Crystal, System, Theory, Remark, Result
cleavage of the Ge–Ge bond in Ge(GeH3)(OH)2-GeH3 (Ge cluster model) by HF in aqueous solution, "no added explicit water, 1 mol L⁻¹ etchant, direct reaction path bypassing any adduct", PBE0-D3(BJ)/SMD//B3LYP-D4, this method missed its lab check; the change with temperature is unreliable; ωB97M-V's barriers for Ge and SiGe are far above those from measured etch rates, "log10 of the Eyring rate per bond in s⁻¹ (80 °C, 1 mol/L of etchant) -13.5"
neutral Ge–O bond hydrolysis in Ge(OH)3–OGe(OH)3 (GeO2 cluster model) in water, "associative mechanism, in pure water, 2 extra water molecules treated explicitly", LC-ωPBE-D3(BJ)/SMD//B3LYP-D4, this method missed its lab check; the change with temperature is unreliable, "log10 of the Eyring rate per bond in s⁻¹ (80 °C, in pure water) 1.7; log10 of the Eyring rate per bond in s⁻¹ (160 °C, in pure water) 1.7"
wet-chemical scission of the organosilicate low-k model compound Si(OSiH3)(CH3)2–OSiH3 at its Si–O bond by F⁻ plus NH4⁺ in aqueous medium, "extra explicit H2O: 3, etchant: 1 mol/L, preassociated, mechanism: associative", ωB97M-V/C-PCM//B3LYP-D4, this method missed its lab check; the change with temperature is unreliable, "log10 of the Eyring rate per bond in s⁻¹ (80 °C, 1 mol/L of preassociated etchant) -0.5"
aqueous-phase In–O bond scission by HF + H3O⁺ in the In2O3 model cluster InF2(H2O)-OIn(OH)2(H2O), "3 extra explicit H2O, [preassociated etchant] = 1 M, via initial coordination of the entering group to the metal", LC-ωPBE-D3(BJ)/SMD//B3LYP-D4, "this method missed its lab check; the change with temperature is unreliable; the metal has fewer neighbors than in many solids, so may react far more easily than its film; the metal may hold too few waters; ωB97M-V's barriers on metals are below measured ones; forms with a further bridge, which can be much lower, were left out", "log10 of the Eyring rate per bond in s⁻¹ (80 °C, 1 mol/L of preassociated etchant) 5.1"
cleavage of the Si–O bond by HF in water for the SiH(GeH3)2-OH cluster model of SiGe, "microsolvated by 3 extra waters, 1 mol/L etchant, associative route", PBE0-D3(BJ)/SMD//B3LYP-D4, this method missed its lab check; the change with temperature is unreliable, "log10 of the Eyring rate per bond in s⁻¹ (80 °C, 1 mol/L of etchant) 2.9"
aqueous cleavage of the Si-O bond of Si(OSi(OH)3)2(OH)-OSi(OH)3 (a cluster model of SiO2) by water (helped by H3PO4), "microsolvated by 3 extra waters, 1 mol/L etchant, associative route", r2SCAN-D4/SMD//B3LYP-D4, this method missed its lab check; the change with temperature is unreliable, "log10 of the Eyring rate per bond in s⁻¹ (80 °C, 1 mol/L of etchant) 0.3; log10 of the Eyring rate per bond in s⁻¹ (160 °C, 1 mol/L of etchant) 0.2"
H3PO4-promoted Si–N hydrolysis of the silicon nitride model cluster Si(OH)3-NH2 in water, "microsolvated by 3 extra waters, 1 mol/L etchant, associative route", PBE0-D3(BJ)/SMD//B3LYP-D4, this method missed its lab check; the change with temperature is unreliable; another of the molecules may react from a side branch more easily; ωB97M-V's Si-N barriers are far below those from measured etch rates, "log10 of the Eyring rate per bond in s⁻¹ (80 °C, 1 mol/L of etchant) 7.1"
HF2⁻-induced splitting of Ti(OH)3-OTi(OH)3 (TiO2 model cluster) at its Ti–O bond under aqueous conditions, "microsolvated with 1 extra explicit H₂O, c(etchant) = 1 mol L⁻¹, new group adds to the metal first", r2SCAN-D4/SMD//B3LYP-D4, "this method missed its lab check; the change with temperature is unreliable; the metal has fewer neighbors than in many solids, so may react far more easily than its film; the metal may hold too few waters; with so few waters the barrier may be far off; ωB97M-V's barriers on metals are below measured ones; forms with a further bridge, which can be much lower, were left out", "log10 of the Eyring rate per bond in s⁻¹ (80 °C, 1 mol/L of etchant) 5.5"
aqueous cleavage of the Ge-N bond of Ge(OH)3-NHGeH3 (a cluster model of germanium oxynitride) by H2O2 (keeping its O-O bond), "microsolvated by 3 extra waters, 1 mol/L etchant, associative route", LC-ωPBE-D3(BJ)/SMD//B3LYP-D4, this method missed its lab check; the change with temperature is unreliable, "log10 of the Eyring rate per bond in s⁻¹ (80 °C, 1 mol/L of etchant) 3.1"